Simulation summary

When TiSeTe (space group P-3m1, no. 164) is calculated with rev-vdW-DF2, the mean atomic volume is 24.6 Å3/atom.
We ran PBEsol on Sc3Tl2InS6 (space group C2/m) and found that its transverse elastic wave velocity in the polycrystal is 2.471 km s⁻¹ and its Debye temperature from elastic constants is 291.6 K.
We ran MS2 on Y3NiAl3Ge2 (space group P-62m, no. 189) and found that its average DOS within approximately ±0.2 eV of the Fermi level is 0.485 states/eV per atom.
We ran rVV10 on zinc monosulfide (space group P6222, no. 180) and found that its highest zone-center phonon frequency of the computed cell is 313.4 cm-1.
When MnNbAl (space group P63/mmc, no. 194) is calculated with HSEsol, the Debye temperature from elastic constants is 461.7 K.
When mercuric peroxide (space group Pa-3, no. 205) is calculated with PBEsol+D3(BJ), the average DOS within approximately ±0.4 eV of the Fermi level is 0.294 states/eV per atom.
We ran r²SCAN on Sr2Nb2Se7 (space group Cmc21, no. 36) (remark: doubtful) and found that its conduction-band effective mass is 0.81 m0.
When Y2SiS (space group R-3m, no. 166) is calculated with PET-OMAD-S (machine-learned potential), the c44 is 68.98 GPa, the Poisson's ratio (Voigt–Reuss–Hill average) is 0.244, the polycrystalline longitudinal elastic wave velocity vl is 5.490 km s⁻¹, the transverse elastic wave velocity in the polycrystal is 3.194 km s⁻¹ and the Debye temperature from elastic constants is 374.6 K.
We ran r²SCAN on K2CaIBr3 (space group Cm, no. 8) (+2% uniaxial strain along [010]) and found that its longest I–X distance (X = first-shell neighbor) is 3.106 angstrom and its average lateral strain is -0.605 %.
We ran PET-MAD-S 1.6 (machine-learned potential) on CaMgSF2 (space group P4mm) and found that its shear modulus (VRH average) is 30.43 GPa, its Young's modulus (Voigt–Reuss–Hill average) is 79.99 GPa, its c11 is 148.3 GPa, its c12 is 36.43 GPa, its c13 is 59.17 GPa and its c33 is 71.91 GPa.
We ran RS-DDH on K2CdThTe4 (space group P2/m, no. 10) and found that its theoretical Eg is 1.76 eV.
We ran MACE-MPA-0 (machine-learned potential) on tetragonal silver gallium disulfide (+2.4% uniaxial strain along [110], other dimensions held) and found that its wavenumber of the lowest-lying optical phonon at the Brillouin zone centre (negative if imaginary) is 42.01 cm-1.
We ran HSE06 on TaRhRuCu (space group F-43m, no. 216) and found that its wavenumber of the lowest-lying optical phonon at the Brillouin zone centre (negative if imaginary) is 152.8 cm-1.
We ran PET-MAD-S 1.6 (machine-learned potential) on FrAgCuPo2 (space group I-4m2, no. 119) (remark: doubtful: it relaxed to a cell whose proportions differ from the given one's by over 8%) and found that its shear modulus (VRH average) is 14.74 GPa, its Young's modulus (Voigt–Reuss–Hill average) is 37.53 GPa, its c11 is 47.43 GPa, its c12 is 11.85 GPa, its c13 is 21.94 GPa and its c33 is 41.71 GPa.
We ran rev-vdW-DF2 on Pb5Si3 (space group Cm, no. 8) and found that its mean atomic volume is 33.7 Å3/atom.
We ran r²SCAN on RaBi2O6 (space group P-31m, no. 162) and found that its crystal density is 7.522 g/cm³, its average nearest-neighbor distance ⟨dNN⟩ is 2.193 angstrom, its a-axis lattice constant is 5.623 angstrom, its lattice parameter c is 5.965 angstrom and its average of the 6 shortest interatomic distances from the Bi site is 2.116 angstrom.
We ran PET-MAD-S 1.6 (machine-learned potential) on In3GaAlN5 (space group R3m) and found that its c44 is 59.05 GPa, its Poisson's ratio (Voigt–Reuss–Hill average) is 0.303, its empirically estimated Vickers hardness is 10.66 GPa, its polycrystalline longitudinal elastic wave velocity vl is 6.345 km s⁻¹, its transverse elastic wave velocity in the polycrystal is 3.371 km s⁻¹ and its Debye temperature from elastic constants is 469.1 K.
When Ag2HgSnSTe3 (space group Cm, no. 8) is calculated with LDA (remark: without LO-TO splitting), the ω_max(Γ) is 289 cm-1.
We ran r²SCAN on Co2AgSi2 (space group P4/mbm, no. 127) (on the lattice of Co2CuSi2) and found that its average nearest-neighbor distance ⟨dNN⟩ is 2.339 angstrom and its average of the 14 shortest interatomic distances from the Ag site is 2.695 angstrom.
We ran HSE06 on RuIn2 (space group Fddd) (at 3 GPa) and found that its average DOS within approximately ±0.2 eV of the Fermi level is 0.083 states/eV per atom.
When BeHgZn2S4 (space group R3m) (-0.75% uniaxial strain along [1-100]) is calculated with HSE06, the theoretical Eg^dir is 2.006 eV.
When CaCoPH (space group R-3m) is calculated with HSE06, the theoretical Eg is 0.00 eV.
When V4WRu (space group Cmmm, no. 65) is calculated with r²SCAN, the wavenumber of the lowest-lying optical phonon at the Brillouin zone centre (negative if imaginary) is 179.7 cm-1.
When Mg3Mn3Se4Te2 (space group P3m1) is calculated with HSE06 (remark: not the ground state), the magnetic moment per atom is 1.25 μB per atom.
We ran PBEsol+SOC on MoNi3Al2 (space group P4/mmm, no. 123) and found that its average DOS within approximately ±0.4 eV of the Fermi level is 0.667 states/eV per atom.
When La4Lu3ScO12 (space group P-1, no. 2) is calculated with PET-OMAD-S+D3(BJ) (machine-learned potential), the mean atomic volume is 14.0 Å3/atom.
When SrCaMgGa (space group F-43m, no. 216) is calculated with HSEsol, the wavenumber of the lowest-lying optical phonon at the Brillouin zone centre (negative if imaginary) is 80.93 cm-1.
When K2CaZrS4 (space group P2/m, no. 10) is calculated with GW (G₀W₀@HSE06), the theoretical Eg^dir is 2.817 eV.
We ran PBEsol+U on Gd2BiO2 (space group I4/mmm) and found that its average DOS within approximately ±0.2 eV of the Fermi level is 0.125 states/eV per atom, its near-EF spin polarization is -0.81 % and its largest on-site spin moment is 6.856 μ_B.
When half-Heusler titanium cobalt antimonide (space group F-43m, no. 216) is calculated with sX-LDA, the theoretical Eg^dir is 1.870 eV.
When W2O3 (space group P63/mmc) is calculated with vdW-DF-cx, the average DOS within approximately ±0.2 eV of the Fermi level is 0.556 states/eV per atom.
When RbMg4SbBi2 (space group P4/mmm, no. 123) (on the lattice of CsMg4SbBi2) is calculated with PBEsol (remark: without LO-TO splitting), the ω_max(Γ) is 260 cm-1.